Computed values

Within r2SCAN+rVV10, the reaction Si3H8(g) → Si3H7* + H* (dissociative adsorption; Si3H7 goes to the Si rest atom and H to the Si adatom) at an adatom and the nearest rest atom (bare Si and bare Si) on clean Si(111)-2×2 adatom surface (A = 1.54 nm² per surface cell) is found to have a length of the newly formed Si-Si bond in the product of 2.35 Å and a r(H-Si), bond formed, in the product geometry of 1.50 Å.